[PET-OMat-S (machine-learned potential)] LaAg₃Ga in Cm, No. 8: lowest zone-center optical phonon frequency (negative if imaginary) = 26.20 cm^-1
[r2SCAN] Pt₆ZnSb in Fm-3m, No. 225: lowest zone-center optical phonon frequency (negative if imaginary) = -40.99 cm^-1
[PBEsol] CsNaCdS₂ in I-4m2, No. 119: lowest zone-center optical phonon frequency (negative if imaginary) = 41.21 cm^-1, ⟨ε∞⟩ = 4.773, long-wavelength index of refraction (isotropic average) = 2.185, optical anisotropy Δn (ne − no) = -0.151
[r²SCAN+D3(BJ)-ATM] anatase titanium dioxide in I4₁/amd, No. 141, +1.5% [001]/[100] shear strain (remark: doubtful: the differences between the cells may be largely numerical noise or rounding): lowest zone-center optical phonon frequency (negative if imaginary) = 141.7 cm^-1
[PET-MAD-S 1.6 (machine-learned potential)] B₃Al₂P₄As in R3m, No. 160: lowest zone-center optical phonon frequency (negative if imaginary) = 65.99 cm^-1, direction-averaged lattice contribution to the thermal conductivity at 300 K = 35.86 W/(m K), κL (⊥ c, 300 K) = 47.31 W/(m K), c-axis component of the lattice thermal conductivity tensor at 300 K = 12.96 W/(m K), isotropic average of the lattice thermal conductivity tensor at 300 K in the absence of isotopic disorder = 36.97 W/(m K)
[rVV10] NiO2F2 in P-1, +1.2% uniaxial strain along [010]: lowest zone-center optical phonon frequency (negative if imaginary) = 145.9 cm^-1
[PBEsol] BaCaS2 in R-3m, +1.6% biaxial strain in the (0001) plane: lowest zone-center optical phonon frequency (negative if imaginary) = 105.8 cm^-1
[PBEsol] Y₂Sc₆N in Fm-3m, No. 225: lowest zone-center optical phonon frequency (negative if imaginary) = 91.12 cm^-1, electron-phonon interaction constant lambda = 0.701, average distance an electron travels between collisions at 300 K = 1.547 nm